## AgBiCl4 (C2/c), (010) slab
r²SCAN results
surface energy: 0.1 J/m^2

## Lu15YO16Se8 (Cm), (130) slab
r²SCAN results
surface energy: 0.9 J/m^2

## Na2PtSe2 (Cmc21), (023) slab
r2SCAN+rVV10 results
remark: may be polar
surface energy: 0.7 J/m^2

## Sc7Pt2S2 (Imm2), (001) slab
r²SCAN results
surface energy: 1.1 J/m^2

## silver tellurite (Ag2TeO3) (P21/c), (100) slab
r²SCAN results
surface energy: 0.3 J/m^2

## Zr2ON2 (C2/m), (20-1) slab
r²SCAN results
surface energy: 1.2 J/m^2

## KNd2CuS4 (Cmcm), (131) slab
r²SCAN results
surface energy: 0.6 J/m^2

## Ti2MoPd (P4/mmm), (110) slab
r2SCAN+rVV10 results
surface energy: 2.5 J/m^2

## TiNiRh2 (P4/mmm), (111) slab
r²SCAN results
surface energy: 2.4 J/m^2

## In2SiS3 (P-1), (1-10) slab
r2SCAN+rVV10 results
surface energy: 0.2 J/m^2

## NbV3C2 (Imma), (010) slab
r²SCAN results
surface energy: 2.7 J/m^2

## SrCaYRuO6 (Pc), (001) slab
r²SCAN results
surface energy: 1.2 J/m^2

## La3Zn4Ga4 (Immm), (114) surface
r²SCAN results
surface energy: 1.1 J/m^2

## CdTi2O5 (Cmcm), (023) slab
r²SCAN results
surface energy: 0.8 J/m^2

## FePt8 (I4/mmm), (411) slab
r²SCAN results
surface energy: 1.9 J/m^2

## β-Cu2V2O7 (C2/c), (11-1) surface
r²SCAN results
surface energy: 0.6 J/m^2

## Ce2Ru3Ir3B4 (P6/mmm), (10-11) slab
r²SCAN results
surface energy: 2.2 J/m^2

## AgGe2Te3 (Immm), (010) slab
r2SCAN+rVV10 results
surface energy: 0.4 J/m^2

## Mg3RhSn (Cmcm), (021) slab
PBEsol results
surface energy: 1.0 J/m^2

## AgAsS2 (R-3), (01-12) surface
r2SCAN+rVV10 results
surface energy: 0.4 J/m^2

## GdRu4Sn4Sb2 (I-42m), (211) slab
r²SCAN results
surface energy: 1.4 J/m^2

## BeZnGe2As4 (I-4), (103) slab
r²SCAN results
remark: may be polar
surface energy: 0.9 J/m^2

## LuAlB4 (Cmmm), (131) surface
r2SCAN+rVV10 results
surface energy: 2.3 J/m^2

## MgHf3N (Cmcm), (021) slab
r²SCAN results
surface energy: 1.9 J/m^2

## TaNiGe (Pnma), (112) slab, without spin polarization
r²SCAN results
surface energy: 2.0 J/m^2

## Tl3VSe2S2 (Fmm2), (311) slab
r2SCAN+rVV10 results
surface energy: 0.3 J/m^2

## ZrFe2SiC (Cmcm), (110) slab
r²SCAN results
surface energy: 2.5 J/m^2

## SrMg3O4 (Pm-3m), (110) surface
r²SCAN results
remark: perhaps lowered by a distortion
surface energy: 1.2 J/m^2

## Y3C2 (P-3m1), (0001) slab
r²SCAN results
surface energy: 0.6 J/m^2

## GaAlSe3 (Cc), (021) slab
r²SCAN results
surface energy: 0.5 J/m^2

## Tc2Fe3Al4 (P-3m1), (0001) surface
r²SCAN results
surface energy: 2.0 J/m^2

## Ga35CrN36 (Cm), (110) slab
r²SCAN results
surface energy: 1.8 J/m^2